Simulation summary

Q: What does r2SCAN with HSE06 band edges give for Be_{B} in BiB2O4F (P3_2) (site 3a at 0.02 0.4 0.45, in the growth that favours it most) (remark: further charges may be stable)?
A: The energy of defect formation with the Fermi level at the gap centre is -0.20 eV.

Task: estimate the r2SCAN+rVV10 with HSE06 band edges result for V_{Cd} in Cd2SeS (P3m1) (site 1b at 1/3 2/3 0.48) (remark: further charges may be stable).
Answer: ZPL of the conduction-band-to-defect transition (initial charge state -1) 0.70 eV, relaxation energy for electron capture in charge state -1 0.35 eV, mean phonon energy E_ph for capture of an electron by the -1 charge state 15 meV, lower bound on the HR factor for electron capture at charge -1 23.2, classical electron capture barrier for charge state -1 0.08 eV and emission peak energy for radiative electron capture in charge state -1 0.35 eV

Task: estimate the r²SCAN result for a (11-20)-oriented surface of Cu3VTeS3 (R3m) (outermost layer Cu, subsurface S).
Answer: energy separation of unfilled surface states below the conduction-band bottom 0.18 eV and direction-averaged surface stress (tensile positive) 0.2 N/m

Q: What does r2SCAN with HSE06 band edges give for Er on Sr's site in SrMgZnF6 (P-31c) (remark: 4f levels left out)?
A: The trap level E_t − E_v (1+/0) is 6.32 eV and the trap depth E_c − E_t (1+/0) is 1.54 eV.